Simulation summary

We ran r2SCAN+rVV10 on a Sb atom (in C4H10O2Sb; bonded to 2 O, and to O of the surface) of the adsorbed product of the step O-H* + Sb(OEt)3 → O-Sb(OEt)2* + EtOH on α-cristobalite SiO2 (101) with silanol number αOH = 4.9 nm⁻² (single silanols) (surface coverage 0.61 nm⁻²) (remark: the product may have lower forms) and found that its minimum Sb–O bond length is 1.94 Å, its d_max(Sb–O) is 1.98 Å, its antimony–oxygen bond distance to the surface is 1.95 Å and its height z (z = 0 at the top heavy atom of the adsorbate-free surface) is 1.4 Å.